Computed values

HSE predicts that CdMo11Ir4 (Immm) (near pair) (remark: doubtful: it includes the strain energy of another functional's geometry) has an interaction energy of the pair (negative for attraction) of -0.178 eV. PET-OMAD-S (machine-learned potential) predicts that ScAg5O9 (P1) (close pair) has an interaction energy of the pair (negative for attraction) of -0.276 eV. HSE gives Rh4ScSn7 (Amm2) (well-separated dopants) (remark: doubtful: it includes the strain energy of another functional's geometry) an interaction energy of the pair (negative for attraction) of 0.157 eV. r2SCAN+D3(BJ) predicts that Ga3Al2B10P15 (P1) (near pair) (remark: doubtful: the reference from which the result counts may be unsound) has an interaction energy of the pair (negative for attraction) of 0.150 eV.